Simulation summary

* SrIn2Cl4 (space group I-42d): r2SCAN+rVV10 lowest optic-mode frequency ω$_{opt}$,min -23 cm^-1, phonon ω$_{max}$ 216 cm^-1